Computed values

A (010) film of Y2ScRh3 (about 14 Å thick ({110} on the underlying cubic axes), with Ir for the outermost Rh) was studied in DFT-HSE06, where its density of states within about 0.2 eV of the Fermi energy equals 0.426 states/eV per atom.
Within HSE12+SOC, the (110) surface of ZrIr2Zn (space group Fm-3m) (8.9 Å film) is found to have a density of states within about 0.2 eV of the Fermi energy of 0.375 states/eV per atom.
Within DFT-HSE06, La3Cu (110) (space group P4/mmm, tetragonal) (7.7 Å thin film) (remark: doubtful) is found to have a density of states within about 0.2 eV of the Fermi energy of 1.037 states/eV per atom.
TiCu8 (space group I4/mmm) was studied in r2SCAN+D3(BJ)-ATM, where its density of states within about 0.2 eV of the Fermi energy equals 0.665 states/eV per atom.